With an independent-particle absorption spectrum (r²SCAN, shifted to HSE06's gap), we obtain for AsIO<sub>5</sub> [Cc, no. 9] (gap: HSE06, wavelength: 589, thickness: 500) a calculated offset of the absorption edge above E<sub>g</sub> of 0.01 eV, a refractive index n (λ = 589 nm) of 2.02 and a birefringence Δn at 589 nm of 0.172.

With an independent-particle absorption spectrum (r²SCAN+rVV10, shifted to HSE06's gap), we obtain for Ag2HgSiTe4 [I-42m] a calculated offset of the absorption edge above E<sub>g</sub> of 0.04 eV, a birefringence Δn at 589 nm of 0.547 and a refractive index n (λ = 589 nm) of 3.48.

Calculations on GdAl22O34 [P-1] with an independent-particle absorption spectrum (r²SCAN, shifted to HSE06's gap) yield a calculated offset of the absorption edge above E<sub>g</sub> of 0.13 eV, a birefringence Δn at 589 nm of 0.086 and a refractive index n (λ = 589 nm) of 1.70.

With an independent-particle absorption spectrum (r²SCAN, shifted to HSE06's gap), we obtain for ordered Mg<sub>0.5</sub>Zn<sub>0.5</sub>S [P-4m2, no. 115] a calculated offset of the absorption edge above E<sub>g</sub> of 0.02 eV, a birefringence Δn at 589 nm of 0.015 and a refractive index n (λ = 589 nm) of 2.19.

Calculations on Pb<sub>3</sub>SnTe<sub>4</sub> [P4/mmm, no. 123] (gap: own, wavelength: 589, thickness: 500) with r²SCAN yield a calculated offset of the absorption edge above E<sub>g</sub> of 0.25 eV, a calculated Kane parameter E<sub>p</sub> for the transition across the lowest direct bandgap of 1.22 eV, a refractive index n (λ = 589 nm) of 6.95 and a birefringence Δn at 589 nm of 0.515.

Calculations on Rb<sub>2</sub>HfO<sub>3</sub> [Cmcm, no. 63] (gap: HSE06, wavelength: 589, thickness: 500) with an independent-particle absorption spectrum (r²SCAN, shifted to HSE06's gap) yield a calculated offset of the absorption edge above E<sub>g</sub> of 0.59 eV, a refractive index n (λ = 589 nm) of 1.77 and a birefringence Δn at 589 nm of 0.046.

Calculations on CdBe<sub>4</sub>Te<sub>5</sub> [I-4m2, no. 119] with an independent-particle absorption spectrum (r²SCAN, shifted to HSE06's gap) yield a calculated offset of the absorption edge above E<sub>g</sub> of 0.90 eV, a birefringence Δn at 589 nm of 0.062 and a refractive index n (λ = 589 nm) of 2.84.

With an independent-particle absorption spectrum (r²SCAN, shifted to HSE06's gap), we obtain for Cd<sub>2</sub>SiO<sub>4</sub> [R-3, no. 148] a calculated offset of the absorption edge above E<sub>g</sub> of 0.48 eV, a birefringence Δn at 589 nm of 0.025 and a refractive index n (λ = 589 nm) of 1.74. When Cd2SiO4 (Fddd) is measured, the size of the birefringence is 0.014 (at 589 nm).